CaLaCo4As4 (#123) by PBEsol => K0 106 GPa
ZrSn4S2Se8 (#8) by r2SCAN-L => mh* (harmonic average over directions) 0.398 m_0
TlGeF2Br (#2) by r2SCAN+rVV10 => cell parameter a 5.792 Å, cell parameter along the b axis 6.045 Å, c 7.094 Å
HfZrSnS6 (R3), sheet, 3 layers by TASK => ionization energy 7.12 eV